Q: What does MS2 give for Ba2CuSe3 in P-6 (remark: doubtful: it includes the strain energy of another functional's geometry)?
A: The energy of formation is -1.1 eV/atom.

Q: What does PBE+D3(BJ) give for NaGaSSe in P-6m2?
A: The energy of formation is -0.3 eV/atom.